Simulation summary

copper dialuminide in I4/mcm, free-standing (101) slab, 0.75 nm thick,, 12 atomic layers thick, terminated on each side by Al 0.34 Å above the next Cu plane before relaxation, ordered top-side F adsorption at 4.3×10¹⁴ atoms/cm²; PBEsol on rescaled r2SCAN geometries; density of states at the Fermi level (per atom of the conductor): 0.484 states/(eV atom)
NiSi in Pnma, randomly placed In atoms on Si sites, 12.0 per 100 lattice sites, or 24% of the Si sites; r2SCAN on PBEsol geometries (remark: a cell changed shape, which a film might not allow); density of states at the Fermi level: 0.23 states/(eV atom)
Co<sub>2</sub>Si in amorphous form, melt-quenched, spin-polarised run started ferromagnetic; LDA on PBEsol geometries (remark: a learned potential made the glass); density of states at the Fermi level: 1.1 states/(eV atom); energy above the Pnma crystal: 0.195 eV/atom
moly disilicide in I4/mmm, free-standing (110) slab, 2.94 nm thick,, 13 atomic planes, ordered array of 5.6 N adatoms per nm² on the upper surface; r2SCAN; density of states at the Fermi level (per atom of the conductor): 0.154 states/(eV atom)
RuAl in Pm-3m, randomly placed Zn atoms on Ru sites, 6.1 per 100 lattice sites, or 12% of the Ru sites; PBEsol; density of states at the Fermi level: 0.59 states/(eV atom)
OsAl in Pm-3m, free-standing 2.97 nm thick (110) film, 14 atomic layers; r2SCAN; density of states at the Fermi level: 0.682 states/(eV atom)
Al<sub>3</sub>Ir in P6<sub>3</sub>/mmc, unsupported nanowire of diameter 1.6 nm with its axis along [2-1-10], made, 56 atoms/cell, cell formula Al<sub>42</sub>Ir<sub>14</sub>; PBEsol on rescaled r2SCAN geometries (remark: partly reconstructed from the ideal cut; a slightly lower magnetic state may exist); density of states at the Fermi level: 0.314 states/(eV atom)
metallic rhodium in Fm-3m, unsupported nanowire of diameter 1.67 nm with its axis along [110], made, 43 atoms in one repeat length; RPBE on rescaled r2SCAN geometries (remark: functionals differ widely on its moments); density of states at the Fermi level: 1.80 states/(eV atom)